Relaxed structures from a DFT study of O on As's site at the Al core of the 90° Shockley partial in AlAs (F-43m)

They can include metastable forms and reference structures, such as a clean host or a free molecule. Learned potentials proposed many of the starting structures, and made any amorphous part.

The defect in the dipole's cell (Al288As287O, charge +1), relaxed in r2SCAN:
576
Lattice="19.6482 -19.728 0.0167 22.0094 19.728 -0.0284 0 0 16.0645" pbc="T T T"
Al 22.75 -16.022 0.011
As 15.682 -13.556 0.01
Al 18.012 -12.734 0.01
As 10.986 -10.268 0.023
As 17.98 -10.27 0.007
Al 20.305 -9.452 0.005
As 20.342 -6.988 0.006
As 27.23 -7.002 0.002
Al 22.663 -6.163 0.003
Al 29.54 -6.221 0.022
Al 8.609 -6.13 0.017
As 29.605 -3.752 0.018
As 36.278 -3.792 -0.007
As 8.518 -3.671 0.02
As 22.794 -3.698 0
Al 3.814 -2.865 0.011
Al 18.22 -2.881 0.001
Al 1.107 0.42 0.012
Al 7.953 0.406 0.047
As 35.475 2.835 0.01
As 21.152 2.872 -0.009
Al 23.493 3.714 -0.009
Al 37.804 3.71 -0.015
As 30.646 6.117 0.039
As 16.698 6.18 0.004
As 23.621 6.17 -0.003
Al 19.017 6.975 -0.002
Al 25.955 6.987 0.004
Al 32.986 6.971 0.005
As 12.157 9.445 -0.01
As 19.047 9.433 0.005
As 25.993 9.451 0
Al 14.459 10.234 0.028
Al 21.352 10.271 -0.004
Al 28.322 10.278 0.012
As 21.318 12.734 -0.008
As 28.297 12.744 -0.005
Al 16.723 13.49 -0.002
Al 23.627 13.563 -0.011
As 23.511 16.025 -0.023
Al 18.885 16.834 -0.022
As 3.446 -0.416 0.07
Al 30.627 3.635 0.1
As 14.43 12.676 0.075
Al 31.921 -3.019 0.231
Al 13.905 0.356 0.274
As 32.476 -0.61 0.745
Al 11.596 0.7 1.391
Al 13.441 3.769 1.623
As 34.778 -0.615 1.75
As 11.112 3.049 1.837
As 12.257 -3.596 1.863
As 28.849 -0.476 1.943
Al 24.369 0.426 1.934
As 17.59 2.885 1.907
Al 8.717 7.017 1.95
As 16.984 -16.84 2.014
Al 19.301 -16.013 2.018
As 19.179 -13.556 2.016
As 26.073 -13.525 1.988
Al 14.48 -12.763 2.021
Al 21.492 -12.737 2.014
As 14.476 -10.28 2.016
As 21.454 -10.277 2.012
As 28.34 -10.273 1.996
Al 16.815 -9.453 2.019
Al 30.654 -9.523 2.015
Al 9.824 -9.405 2.035
Al 23.761 -9.45 2.012
As 30.644 -7.09 2.019
As 16.857 -6.982 2.024
As 23.79 -6.992 2.011
As 9.836 -6.912 2.024
Al 19.196 -6.165 2.017
Al 26.1 -6.187 2.008
Al 12.188 -6.083 1.956
As 5.03 -3.672 2.027
As 19.333 -3.699 2.022
As 26.197 -3.724 2.002
Al 35.15 -3.046 2.019
Al 14.701 -2.887 1.991
Al 21.674 -2.863 2.005
Al 28.504 -2.937 2.018
As 22.019 -0.412 1.988
Al 17.542 0.417 2.008
Al 39.323 0.436 1.969
As 4.248 2.871 1.999
As 24.668 2.877 1.987
Al 34.197 3.589 2.022
Al 19.955 3.706 1.953
Al 27.042 3.68 2.001
Al 6.511 3.757 1.963
As 27.131 6.149 2.007
As 34.148 6.084 2.004
As 13.339 6.191 1.953
As 20.15 6.157 2.003
Al 15.61 7.029 2.014
Al 22.468 6.994 2.002
Al 29.478 6.961 2.05
As 29.509 9.446 2.021
As 15.616 9.459 2.033
As 22.511 9.456 2.005
Al 17.914 10.263 2.015
Al 24.831 10.287 2.006
As 17.87 12.714 2.016
As 24.807 12.752 2.001
Al 20.16 13.552 2.002
Al 27.129 13.591 2.005
As 20.039 16.01 1.987
Al 22.327 16.852 1.984
As 21.993 19.307 1.984
Al 32.933 -6.304 2.126
Al 7.354 -2.796 2.06
As 15.288 -0.483 2.072
Al 4.649 0.423 2.055
As 7.033 -0.345 2.178
As 31.759 2.785 2.156
As 32.89 -3.869 2.269
Al 31.078 0.413 2.479
As 11.809 -0.372 3.652
As 14.32 2.87 3.807
Al 11.194 -2.757 3.917
As 38.117 -0.42 3.92
Al 27.699 0.414 3.899
Al 35.738 0.421 3.888
Al 9.946 3.807 3.924
As 9.876 6.24 3.947
As 20.456 -16.849 4.024
Al 22.76 -16.023 4.027
As 15.681 -13.564 4.024
As 22.639 -13.567 4.022
Al 18.011 -12.74 4.024
Al 24.937 -12.744 4.014
As 10.988 -10.276 4.036
As 17.982 -10.276 4.024
As 24.889 -10.292 4.017
Al 20.306 -9.457 4.021
Al 27.191 -9.497 4.01
Al 13.315 -9.407 4.017
As 27.187 -7.057 4.018
As 20.345 -6.994 4.021
As 13.336 -6.916 3.997
Al 29.502 -6.344 4.028
Al 22.661 -6.164 4.017
Al 15.697 -6.136 4.032
Al 8.682 -6.01 4.035
As 29.491 -3.924 4.011
As 36.284 -3.771 4.049
As 22.787 -3.703 4.014
As 8.714 -3.49 4.037
Al 3.794 -2.872 4.026
Al 25.105 -2.88 4.007
Al 18.184 -2.848 4.019
As 3.449 -0.42 4.018
As 25.397 -0.423 3.977
Al 1.128 0.424 3.999
Al 14.101 0.403 4.021
Al 20.902 0.428 4.018
As 28.199 2.839 4.032
As 21.128 2.885 3.968
As 35.454 2.863 4.011
As 7.642 3.011 3.967
Al 16.607 3.686 3.995
Al 23.483 3.71 3.982
Al 37.801 3.703 3.989
As 16.718 6.148 4.01
As 23.63 6.172 4.004
Al 12.186 6.97 3.978
Al 19.017 6.977 4.015
Al 25.965 6.999 4.01
Al 32.987 6.961 4.02
As 12.168 9.416 4
As 19.053 9.432 4.018
As 26.016 9.472 4.01
Al 21.354 10.271 4.015
Al 28.348 10.319 4.021
As 21.315 12.731 4.009
As 28.358 12.808 4.008
Al 16.723 13.5 4.033
Al 23.621 13.56 4.006
As 23.498 16.018 3.994
Al 18.881 16.853 3.986
As 15.804 -3.666 4.05
As 18.557 -0.398 4.066
As 30.641 6.111 4.082
Al 14.466 10.214 4.051
As 14.448 12.647 4.092
Al 30.612 3.629 4.151
Al 31.7 -3.045 4.272
Al 8.052 0.6 4.274
As 31.184 -0.626 4.806
Al 10.373 0.599 5.379
As 28.872 -0.622 5.782
As 34.804 -0.48 5.927
Al 39.305 0.424 5.938
As 11.005 2.927 5.924
Al 13.285 3.717 5.911
As 16.968 -16.849 6.027
Al 19.294 -16.023 6.034
As 19.173 -13.563 6.035
As 26.083 -13.533 6.029
Al 14.514 -12.722 6.033
Al 21.489 -12.745 6.033
As 14.492 -10.25 6.022
As 21.448 -10.284 6.032
As 28.349 -10.284 6.015
Al 23.756 -9.461 6.025
Al 30.664 -9.53 6.032
Al 9.826 -9.403 6.043
Al 16.827 -9.439 6.031
As 30.649 -7.087 6.049
As 16.868 -6.974 6.029
As 23.775 -7.005 6.028
As 9.839 -6.908 6.039
Al 19.203 -6.155 6.025
Al 26.086 -6.218 6.028
Al 12.185 -6.057 6.019
As 26.156 -3.764 6.026
As 5.01 -3.699 6.025
As 19.334 -3.693 6.02
As 12.243 -3.562 6.015
Al 28.467 -3.045 6.009
Al 21.674 -2.859 6.02
Al 35.125 -2.945 6.038
Al 7.323 -2.808 6.032
As 22.022 -0.409 6.021
Al 24.343 0.444 6
As 4.258 2.879 6.014
As 17.723 2.87 6.011
As 24.64 2.893 6.003
Al 6.541 3.747 6.009
Al 20.039 3.699 6.007
Al 27.005 3.705 6.011
As 13.308 6.163 5.987
As 20.165 6.159 6.019
As 27.12 6.168 6.025
As 34.195 6.164 6.027
Al 8.732 7 5.978
Al 15.603 6.974 6.025
Al 22.478 6.993 6.015
As 22.516 9.454 6.02
As 29.506 9.465 6.036
Al 17.91 10.242 6.027
Al 24.834 10.279 6.019
As 17.878 12.691 6.028
As 24.801 12.741 6.012
Al 20.16 13.556 6.015
Al 27.12 13.573 6.011
As 20.039 16.019 5.998
Al 22.329 16.86 6
As 22.01 19.319 5.977
Al 32.943 -6.301 6.112
Al 14.654 -2.786 6.064
As 6.755 -0.408 6.109
Al 4.482 0.415 6.064
Al 17.369 0.425 6.07
Al 34.272 3.7 6.053
Al 29.466 6.985 6.064
As 15.613 9.42 6.051
As 32.908 -3.86 6.198
As 14.983 -0.333 6.176
As 31.936 2.837 6.176
Al 32.591 0.458 6.49
As 10.232 -0.405 7.677
Al 10.836 -2.785 7.936
Al 27.932 0.423 7.915
Al 35.962 0.4 7.887
As 20.464 -16.849 8.041
Al 22.772 -16.024 8.042
As 15.683 -13.555 8.043
As 22.65 -13.563 8.038
Al 18.012 -12.731 8.044
Al 24.941 -12.709 8.028
As 17.98 -10.265 8.043
As 24.909 -10.258 8.031
Al 27.221 -9.468 8.027
Al 13.322 -9.423 8.032
Al 20.304 -9.446 8.039
As 20.339 -6.98 8.04
As 27.235 -7.012 8.035
As 13.364 -6.946 8.008
Al 22.659 -6.156 8.036
Al 15.712 -6.137 8.035
As 36.277 -3.796 8.025
As 15.842 -3.674 8.034
As 22.787 -3.689 8.033
Al 3.818 -2.859 8.044
Al 18.206 -2.862 8.034
Al 25.111 -2.861 8.024
As 18.572 -0.419 8.025
As 25.547 -0.412 7.952
As 38.265 -0.432 7.976
Al 1.11 0.42 8.049
Al 20.891 0.43 8.014
As 35.475 2.835 8.042
As 7.659 2.877 8.008
As 21.173 2.882 8.025
As 28.217 2.864 8.004
As 14.389 3.022 8.012
Al 23.504 3.717 8.023
Al 37.805 3.711 8.018
Al 9.914 3.761 7.953
Al 16.672 3.763 8.027
As 9.871 6.2 7.981
As 16.755 6.202 8.037
As 23.627 6.175 8.029
Al 12.176 6.962 8.006
Al 19.05 7.008 8.031
Al 25.957 6.991 8.036
Al 32.984 6.975 8.037
As 12.166 9.403 8.019
As 19.068 9.458 8.038
As 25.997 9.454 8.033
Al 21.368 10.288 8.028
Al 28.324 10.281 8.045
As 21.325 12.747 8.025
As 28.299 12.747 8.028
Al 16.72 13.484 8.03
Al 23.633 13.572 8.021
As 23.516 16.031 8.009
Al 18.885 16.832 8.01
As 10.987 -10.263 8.055
Al 29.546 -6.236 8.054
Al 8.609 -6.123 8.051
As 29.607 -3.764 8.05
As 8.519 -3.666 8.052
As 3.45 -0.411 8.11
Al 7.942 0.402 8.074
Al 30.619 3.637 8.131
As 30.643 6.119 8.07
Al 14.461 10.215 8.059
As 14.431 12.661 8.106
Al 31.92 -3.021 8.264
Al 13.977 0.622 8.282
As 32.475 -0.611 8.778
Al 11.66 0.594 9.396
As 34.777 -0.617 9.782
As 12.256 -3.572 9.893
As 16.988 -16.84 10.044
Al 19.307 -16.014 10.046
As 19.183 -13.556 10.046
As 26.085 -13.528 10.024
Al 21.497 -12.738 10.043
As 14.475 -10.273 10.046
As 21.457 -10.277 10.041
As 28.35 -10.293 10.033
Al 23.765 -9.451 10.039
Al 30.667 -9.549 10.047
As 23.791 -6.992 10.038
Al 19.192 -6.153 10.05
Al 26.101 -6.187 10.035
Al 12.189 -6.059 9.986
As 26.196 -3.723 10.03
Al 21.666 -2.853 10.04
Al 28.503 -2.938 10.045
Al 14.691 -2.8 10.026
As 28.847 -0.476 9.971
As 22.01 -0.401 10.023
Al 24.362 0.433 9.969
Al 39.324 0.435 10.002
As 4.27 2.874 10.038
As 10.994 2.921 9.967
As 17.749 2.876 10.039
As 24.657 2.884 10.035
Al 20.05 3.712 10.043
Al 27.034 3.683 10.04
Al 6.539 3.755 10.007
As 34.147 6.087 10.035
As 13.31 6.222 10.043
As 20.172 6.169 10.041
As 27.13 6.151 10.042
Al 8.736 6.993 9.996
Al 15.612 6.993 10.047
Al 22.481 7.004 10.039
As 22.521 9.465 10.039
Al 17.91 10.259 10.046
Al 24.838 10.293 10.04
As 17.869 12.711 10.048
As 24.812 12.758 10.033
Al 20.159 13.552 10.034
Al 27.133 13.598 10.037
As 20.04 16.01 10.02
Al 22.328 16.853 10.016
As 21.995 19.308 10.019
Al 14.479 -12.758 10.051
Al 9.825 -9.4 10.068
Al 16.812 -9.441 10.051
As 30.65 -7.111 10.05
As 16.852 -6.966 10.056
As 9.84 -6.906 10.056
As 5.037 -3.665 10.06
As 19.323 -3.686 10.056
Al 35.149 -3.049 10.05
Al 7.363 -2.786 10.096
As 15.265 -0.399 10.111
Al 4.665 0.426 10.094
Al 17.541 0.419 10.066
Al 34.195 3.59 10.052
Al 13.249 3.792 10.06
Al 29.478 6.963 10.083
As 15.616 9.434 10.064
As 29.511 9.449 10.054
Al 32.934 -6.31 10.154
As 7.053 -0.334 10.228
As 31.756 2.786 10.185
As 32.89 -3.873 10.299
Al 31.076 0.415 10.508
As 11.797 -0.393 11.719
Al 27.7 0.414 11.928
Al 35.737 0.421 11.919
Al 24.938 -12.744 12.044
As 17.983 -10.276 12.05
As 24.89 -10.292 12.045
Al 20.306 -9.456 12.048
Al 27.192 -9.497 12.035
Al 13.316 -9.402 12.047
As 27.187 -7.057 12.044
As 20.345 -6.994 12.047
As 13.336 -6.909 12.027
Al 22.662 -6.164 12.044
As 29.492 -3.924 12.038
As 22.787 -3.703 12.04
Al 25.106 -2.88 12.035
Al 11.197 -2.766 11.963
As 25.398 -0.423 12.006
As 38.116 -0.42 11.951
Al 1.134 0.425 12.033
As 35.454 2.863 12.039
Al 16.603 3.688 12.035
Al 37.801 3.703 12.017
Al 9.967 3.768 12.033
As 9.881 6.212 12.008
As 23.632 6.174 12.045
Al 19.016 6.98 12.043
Al 25.966 7 12.047
As 19.053 9.434 12.049
As 26.016 9.472 12.045
Al 21.355 10.273 12.046
As 21.316 12.732 12.042
As 28.359 12.807 12.041
Al 23.623 13.561 12.038
As 23.501 16.02 12.026
Al 18.881 16.853 12.018
As 20.459 -16.849 12.055
Al 22.763 -16.024 12.057
As 15.681 -13.563 12.053
As 22.64 -13.568 12.052
Al 18.011 -12.74 12.051
As 10.99 -10.274 12.068
Al 29.503 -6.345 12.051
Al 15.693 -6.116 12.064
Al 8.683 -6.013 12.067
As 36.284 -3.771 12.081
As 15.795 -3.637 12.077
As 8.716 -3.496 12.073
Al 3.797 -2.87 12.057
Al 18.183 -2.843 12.065
As 3.459 -0.417 12.054
As 18.567 -0.396 12.12
Al 14.076 0.42 12.078
Al 20.91 0.43 12.066
As 28.199 2.84 12.064
As 21.132 2.887 12.083
As 7.64 3.034 12.053
Al 23.486 3.711 12.053
As 30.642 6.112 12.114
As 16.717 6.15 12.057
Al 12.176 6.978 12.056
Al 32.988 6.962 12.051
As 12.164 9.422 12.062
Al 14.465 10.214 12.074
Al 28.349 10.319 12.054
As 14.447 12.647 12.122
Al 16.722 13.5 12.064
As 14.308 2.891 12.152
Al 30.612 3.63 12.182
Al 31.701 -3.045 12.3
Al 8.078 0.632 12.326
As 31.185 -0.625 12.834
Al 10.406 0.624 13.444
As 28.874 -0.622 13.81
As 28.341 -10.271 14.046
As 16.871 -6.981 14.05
Al 28.467 -3.044 14.036
As 34.805 -0.478 13.958
Al 24.354 0.438 14.036
Al 39.304 0.424 13.968
Al 8.721 7.015 14.009
As 24.798 12.738 14.045
Al 20.161 13.557 14.048
Al 27.119 13.57 14.043
As 20.04 16.02 14.03
Al 22.329 16.86 14.032
As 22.009 19.319 14.006
As 16.965 -16.849 14.056
Al 19.29 -16.023 14.061
As 19.171 -13.564 14.063
As 26.073 -13.522 14.07
Al 14.515 -12.723 14.062
Al 21.486 -12.745 14.061
As 14.492 -10.253 14.051
As 21.447 -10.285 14.06
Al 23.754 -9.46 14.052
Al 30.65 -9.502 14.07
Al 9.826 -9.407 14.075
Al 16.829 -9.444 14.057
As 30.643 -7.065 14.082
As 23.776 -7.005 14.056
As 9.839 -6.914 14.072
Al 32.942 -6.295 14.141
Al 19.207 -6.165 14.056
Al 26.086 -6.217 14.055
Al 12.187 -6.073 14.056
As 26.158 -3.764 14.053
As 5.009 -3.701 14.058
As 19.343 -3.705 14.051
As 12.242 -3.58 14.06
Al 21.682 -2.868 14.053
Al 35.125 -2.942 14.069
Al 7.324 -2.816 14.061
Al 14.65 -2.814 14.113
As 6.779 -0.41 14.143
As 22.038 -0.42 14.057
Al 4.497 0.415 14.1
Al 17.389 0.434 14.119
As 4.239 2.876 14.056
As 11.136 2.928 14.053
As 17.572 2.894 14.135
As 24.654 2.887 14.053
Al 19.951 3.704 14.095
Al 27.014 3.704 14.05
Al 34.274 3.699 14.083
Al 6.509 3.759 14.062
As 13.319 6.162 14.077
As 20.146 6.156 14.055
As 27.123 6.166 14.06
As 34.195 6.163 14.058
Al 15.596 7.011 14.059
Al 22.468 6.986 14.051
Al 29.467 6.984 14.098
As 15.611 9.445 14.082
As 22.509 9.448 14.053
As 29.506 9.463 14.069
Al 17.913 10.247 14.058
Al 24.829 10.275 14.052
As 17.879 12.695 14.061
As 32.908 -3.856 14.229
As 14.999 -0.329 14.226
As 31.938 2.837 14.206
Al 13.451 3.73 14.347
Al 32.591 0.458 14.521
As 10.267 -0.408 15.736
Al 27.94 0.419 15.948
Al 35.962 0.401 15.919
As 13.366 -6.961 16.042
Al 10.838 -2.805 15.981
As 25.558 -0.419 15.986
As 38.266 -0.43 16.007
Al 20.904 0.418 16.045
As 7.65 2.879 16.043
As 28.23 2.86 16.037
O 14.393 3.488 16.029
Al 9.886 3.791 15.953
As 9.865 6.23 16.008
Al 12.169 7.017 16.045
As 20.447 -16.851 16.073
As 22.639 -13.561 16.071
Al 24.927 -12.699 16.062
As 24.9 -10.25 16.064
Al 27.21 -9.455 16.056
Al 13.324 -9.436 16.065
Al 15.719 -6.168 16.062
As 15.859 -3.709 16.058
Al 25.118 -2.867 16.056
As 18.588 -0.437 16.055
Al 16.264 3.772 16.051
